Formula	System	Functional	Remark	Result
unsupported (101) nanosheet comprising 8 cationic layers of orthorhombic Pca21-HfO2	polar axis ∥ c, surface O-to-F exchange (2 F per O) at a coverage of 3 exchanged O per 36 Å² on each face	r2SCAN+rVV10	not checked against measurements; it may have no barrier to the lower form; only metastable	mean F–cation bond distance, F with 2 cation neighbors, film interior 2.15 Å; mean q_Bader of F (2 cation neighbours, interior of the film) -0.80 e
free-standing (11-20) La2O3 slab (hexagonal, P-3m1) comprising 8 cation layers	2 adsorbed HF per face per 41 Å² surface unit cell, indices based on a 3.9 × 3.9 × 6.1 Å unit cell	r2SCAN+rVV10	not checked against measurements	average bond length d_avg of surface F coordinated to 2 metal atoms 2.44 Å; average net atomic charge (Bader) of surface fluorine with 2 cation neighbors -0.83 e; average bond length d_avg of surface F coordinated to 3 metal atoms 2.46 Å; average net atomic charge (Bader) of surface fluorine with 3 cation neighbors -0.81 e; average bond length d_avg of surface O coordinated to 4 metal atoms 2.49 Å; average net atomic charge (Bader) of surface oxygen with 4 cation neighbors -1.39 e
a free-standing (011) film of 8 cation layers cut from polar orthorhombic (Pca21) ZrO2	polar axis c, with 3 × (O replaced by 2 F) on each face per 38 Å² cell	r2SCAN+rVV10	not checked against measurements	mean F–cation bond distance, F with 2 cation neighbors, film interior 2.17 Å; mean q_Bader of F (2 cation neighbours, interior of the film) -0.80 e